amorphous InGaZnO4 generated with a cooling rate of 3 K/ps, Zn atom (bonded to 4 O; 2.80 Å from the defect) at an O vacancy (charge +2; the missing O was bonded to 3 In; nearest metals In at 2.2 Å, In at 2.3 Å, In at 2.4 Å, Zn at 2.8 Å and Ga at 3.4 Å) by HSE06 on r2SCAN geometries (remark: such values missed their lab check; a learned potential made the glass; includes a lasting rearrangement of the glass) => quadrupole coupling C_Q of ⁶⁷Zn 19.4 MHz